First-principles data

- Nd2LuGa5O12 (I4_122, no. 98): r²SCAN volume 12.0 Å³ per atom
- BeSi2S (R3m, no. 160), temperature: 300, grain: 20: Boltzmann equation in PET-MAD, on a structure that the potential relaxed and DFT didn't share of the lattice thermal conductivity that is tunnelling between modes at 300 K by the Boltzmann equation in a learned potential 0.23 %, share of the heat-carrying phonons' scattering that is by four-phonon collisions at 300 K by the Boltzmann equation in a learned potential 6.3 %, free path beyond which half of the heat is carried at 300 K by the Boltzmann equation in a learned potential 76.3 nm, lattice thermal conductivity along a at 300 K by the Boltzmann equation in a learned potential 37.53 W/(m K), lattice thermal conductivity along b at 300 K by the Boltzmann equation in a learned potential 37.53 W/(m K), lattice thermal conductivity along c at 300 K by the Boltzmann equation in a learned potential 32.90 W/(m K)
- CuRhTe2 (P-3m1), (02-21) surface: r²SCAN surface energy 0.53 J/m²
- Ag3Zn2Ga (P-3m1, no. 164): r2SCAN, from the Fermi surface mean plasma frequency 8.10 eV
- Au2SbAsTe2 (Cc, no. 9): r2SCAN+rVV10 density 8.92 g/cm³, energy above competing phases 6 meV/atom, cohesive energy 3.13 eV/atom
- Ag3SbSe2S2 (Pmn21): r2SCAN+rVV10 volume 24.6 Å³ per atom
- Cu3Ga3Al (P-3m1, no. 164): PBEsol density 6.76 g/cm³, energy above competing phases 29 meV/atom, states at Fermi level 0.28 per eV per atom
- Tl4Si2Te5Se (P-1, no. 2): Boltzmann equation in r2SCAN+rVV10 share of the lattice thermal conductivity that is tunnelling between modes at 300 K by the Boltzmann equation in r2SCAN 42.00 %, ratio of the best direction's lattice thermal conductivity to the worst's at 300 K by the Boltzmann equation in r2SCAN 1.32, lattice thermal conductivity in its worst direction at 300 K by the Boltzmann equation in r2SCAN 0.22 W/(m K), mean width of the phonons, as a share of their frequency, at 300 K by the Boltzmann equation in r2SCAN 5.80 %, mean lattice thermal conductivity at 300 K by the Boltzmann equation in r2SCAN 0.26 W/(m K)
- Cs2Hf2Ge3Ta2O16 (Cmm2): r2SCANh (remark: without LO-TO splitting) highest zone-center phonon 923 cm⁻¹
- Pd3SnO8 (R-3m), temperature: 300: Boltzmann equation in PET-MAD, on a structure that the potential relaxed and DFT didn't mean lattice thermal conductivity at 300 K by the Boltzmann equation in a learned potential 42.45 W/(m K), lattice thermal conductivity in its best direction at 300 K by the Boltzmann equation in a learned potential 46.84 W/(m K), lattice thermal conductivity in its worst direction at 300 K by the Boltzmann equation in a learned potential 40.26 W/(m K), ratio of the best direction's lattice thermal conductivity to the worst's at 300 K by the Boltzmann equation in a learned potential 1.16, mean lattice thermal conductivity with one isotope of each element at 300 K by the Boltzmann equation in a learned potential 45.87 W/(m K), mean width of the phonons, as a share of their frequency, at 300 K by the Boltzmann equation in a learned potential 0.40 %
- Ba2AgScO4 (P4/mmm, no. 123): PBEsol, with HSE06's band energies weighted electron mobility, the mobility times the density-of-states mass to the power 3/2 38 cm²/(V s), electron mobility along c 6 cm²/(V s)
- LiNbO3-type ZnTiO3 (R3c, no. 161): r²SCAN static dielectric constant 33.6; vs observed: ZnTiO3 (ilmenite, R-3): static permittivity = 21 (ceramic, microwave, about 10 GHz)